Q: What does HSE06 (partly with r²SCAN force constants) + T-matrix and Boltzmann transport give for the C vacancy in 4H-silicon carbide (4H polytype, hexagonal (h) C site, charge +2, no free-carrier scattering, 1e20 defects/cm³, averaged over directions) (remark: the same calculation in r2SCAN missed its lab check on dopants that give free carriers; the defect's scattering is probably a little low; from a small supercell, whose images affect the defect strongly; a lower structure may have been missed; this charge state may not be the stable one)?
A: The kL (T = 200 K) is 313 W/mK, the kL (T = 400 K) is 140 W/mK and the kL (T = 600 K) is 96.3 W/mK.

Task: estimate the scalar-relativistic LDA result for the sodium–vanadium neutral-atom pair in isolation (lowest electronic state found, spin-unrestricted) (remark: unlike r2SCAN's).
Answer: net number of unpaired electrons at 0.15 Å 2 and net number of unpaired electrons at 0.9 Å 0.00

Task: estimate the r²SCAN with HSE06 band edges result for Fe at an interstitial site (Fe(i)) in diamond cubic silicon (in the growth that favours it most, with chemical potentials relative to the elements of -0.84 eV for Fe) (remark: a lower state may be missing).
Answer: formation energy (charge +1, Fermi level at VBM) 1.96 eV, formation energy (charge 0, Fermi level at VBM) 2.37 eV and formation energy with the Fermi level at midgap 2.37 eV

Q: What does rev-vdW-DF2 give for ring-C6 adsorbed on Al/Rh-terminated RhAl(110) (ring-C6: a ring of bare carbon atoms)?
A: The net adsorbate charge (Bader partitioning of the electron density) is -2.59 e, the adsorption-induced work function change at a coverage of one adsorbate per 1.01 nm² is 0.21 eV and the highest harmonic vibrational frequency of the adsorbate is 1238 cm⁻¹.

Task: estimate the r²SCAN+rVV10 result for the etch step (*O)SiF3 + HF(g) → *OH + SiF4(g) (HF breaking the last Si-O back bond; once the site has reacted with 2 HF; the site also has a dative bond to *NH2) on amorphous Si2N2O surface with 1.7 NH2/nm², 3.4 OH/nm² and 3.4 NH/nm² (at the Si that starts bonded to F at 1.64, F at 1.64, F at 1.67, N at 1.75 and O at 1.77 Å, whose 1.77 Å bond breaks, 1.18 nm² cell) (remark: not checked against measurements; its edge-sharing tetrahedra may be unusually reactive; one patch of a glass that a learned potential made; one site of one small amorphous model; other bonds change too; the reference surface relaxed to a lower form; the surface is metastable, as it has a lower form).
Answer: E(separated products) − E(separated reactants) -0.30 eV, energy of the adsorbed products relative to the separated reactants -0.62 eV and E_des of the gaseous product 0.33 eV

Task: estimate the DFT-r2SCAN result for P incorporated on the Si sublattice adjacent to Sn incorporated on the Si sublattice (P(Si)–Sn(Si)) in alpha-quartz silica (P3221) (charge +1, atom: P with 4 O at 1.52 to 1.54 Å, part of the defect).
Answer: ground-state q_Bader(P) 3.81 e

Task: estimate the r²SCAN + transition-state theory with r²SCAN vibrations result for Lu on Al's site paired with one Al vacancy in Al3Lu (Pm-3m) (remark: this method missed its lab check on diffusion in compounds).
Answer: log10 Dd (Dd in cm²/s, diffusivity of the defect itself, T = 300 °C) -12.1

Q: What does transition-state theory with Eckart tunneling on ωB97M-V//ωB97X-D3(BJ) give for the bimolecular gas-phase addition [Nb((CH3)3CN)(N(CH3)2)3] + SiH4 → [Nb((CH3)3CNH)(N(CH3)2)3(SiH3)] (remark: not checked against measurements; may be far slower at low pressure)?
A: The log10 of the high-pressure-limit rate constant (cm³ molecule⁻¹ s⁻¹) at 100 °C is -31.2, the log10 of the high-pressure-limit rate constant (cm³ molecule⁻¹ s⁻¹) at 200 °C is -27.4, the log10 of the high-pressure-limit rate constant (cm³ molecule⁻¹ s⁻¹) at 300 °C is -24.9 and the log10 of the high-pressure-limit rate constant (cm³ molecule⁻¹ s⁻¹) at 400 °C is -23.0.